First-principles data

Compound  Symmetry  Functional  Formation energy [eV/atom]
LuSeBr  Pmmn, orthorhombic  r2SCAN+rVV10  -2.08